DFT results

- Sc<sub>x</sub>Y<sub>1−x</sub>VO<sub>4</sub> (x = 0.75) (space group No. 141), random mixed crystal: HSE gaps to the conduction edge at other points (near k = (0, 0, 0.19)) 4.38 eV
- MoSe1.25S0.75 (space group P63/mmc), random alloy: HSE gaps to the conduction edge at other points (K) 1.53 eV
- CuAl(Te<sub>1−x</sub>S<sub>x</sub>)<sub>2</sub> (x = 0.25) (space group No. 122), random mixed crystal: HSE gaps to the conduction edge at other points (near k = (0.06, 0, 1)) 2.33 eV, gaps to the conduction edge at other points (zone-boundary point k = (0.5, 0.5, 0)) 2.62 eV
- CuGa(Te<sub>1−x</sub>S<sub>x</sub>)<sub>2</sub> (x = 0.104) (space group No. 122), random mixed crystal: HSE gaps to the conduction edge at other points (zone-boundary point k = (0.5, 0.5, 0)) 1.57 eV, gaps to the conduction edge at other points (zone-boundary point k = (0, 0, 1)) 1.79 eV
- (Ag<sub>x</sub>Cu<sub>1−x</sub>)<sub>2</sub>ZnSiS<sub>4</sub> (x = 0.125) (space group No. 7), random mixed crystal: HSE gaps to the conduction edge at other points (near k = (0.42, 0.02, −0.44)) 3.34 eV
- CuIn<sub>x</sub>Al<sub>1−x</sub>Te<sub>2</sub> (x = 0.65) (space group No. 122), random mixed crystal: HSE gaps to the conduction edge at other points (zone-boundary point k = (0.5, 0.5, 0)) 1.69 eV
- HfS0.222Se1.778 (space group P-3m1), random alloy: HSE gaps to the conduction edge at other points (M) 1.37 eV, gaps to the conduction edge at other points (near k = (0, 0.29, 0.26)) 1.59 eV
- Zn<sub>x</sub>Mg<sub>1−x</sub>GeAs<sub>2</sub> (x = 0.5) (space group No. 122), random mixed crystal: HSE gaps to the conduction edge at other points (zone-boundary point k = (0.5, 0.5, 0)) 1.54 eV
- Cu<sub>2</sub>Zn<sub>0.25</sub>Mg<sub>0.75</sub>SiSe<sub>4</sub> (space group No. 31), random mixed crystal: HSE gaps to the conduction edge at other points (near k = (0, 0, 0.4)) 2.38 eV
- Ti<sub>x</sub>Zr<sub>1−x</sub>S<sub>2</sub> (x = 0.487) (space group No. 164), random mixed crystal: HSE gaps to the conduction edge at other points (near k = (0, 0.35, 0.33)) 1.35 eV
- Te<sub>x</sub>Se<sub>1−x</sub>O<sub>3</sub> (x = 0.75) (space group No. 167), random mixed crystal: HSE gaps to the conduction edge at other points (near k = (0.11, 0, 0.22)) 2.76 eV
- Cu<sub>3</sub>Sb<sub>0.25</sub>As<sub>0.75</sub>S<sub>4</sub> (space group No. 121), random mixed crystal: HSE gaps to the conduction edge at other points (zone-boundary point k = (0.5, 0.5, 0.5)) 0.91 eV